Calculations on a Si dangling bond (backed by three Si, a model of the Pb1 centre) with Sb in place of the Si near the interface of Si4O5N2 on Si(001) (1.1 Å into the Si from interface 2) with HSE (remark: one site in one model) yield an integrated spin density in charge state 0 of 0.00 μ_B, a length of the shortest bond formed by the Sb atom, with Si, charge state 0 of 2.529 Å and a partial charge of the antimony atom from intrinsic atomic orbitals, charge state 0 of 0.07 e.

Calculations on an O vacancy with added H near the interface of orthorhombic Hf0.5Zr0.5O2(100) on amorphous SiO2 (0.6 Å into the amorphous SiO2 from interface 1) with HSE (remark: one site in one model) yield an integrated spin density in charge state +1 of 0.00 μ_B, a length of the shortest bond formed by the H atom, with Si, charge state +1 of 1.468 Å and a partial charge of the hydrogen atom from intrinsic atomic orbitals, charge state +1 of -0.20 e.

With RPBE-D3(0) on r²SCAN+rVV10 geometries, we obtain for atomic chlorine (one atom) on free-standing pristine ML 1H-MoS2 (at the transition state for passing through) (remark: bonds of the sheet break open; new bonds form within the sheet) a total spin moment Ms of 1 μ_B.

With HSE, we obtain for an O vacancy with added NH near the interface of amorphous Al2O3 on amorphous InGaZnO4 (6.4 Å into the amorphous InGaZnO4 from interface 1) (remark: one site in one model; the passivant doesn't stay bonded at the defect; the defect moves or rebonds away from this site; its depth differs with its charge) an integrated spin density in charge state +6 of 0.00 μ_B.